Calculated properties

HSE06+D3 predicts that InGa5Se5S [Cm, #8] has an avg. interlayer spacing of 8.201 Å. r2SCAN+D3(BJ) gives V2MoSe6 [C2/m] an avg. interlayer spacing of 6.324 Å.